{"compound": "tantalum molybdenum nitride Ta2MoN3", "space_group": "P-6m2, hexagonal", "method": "r2SCAN meta-GGA", "formation energy per atom [eV atom⁻¹]": -0.99}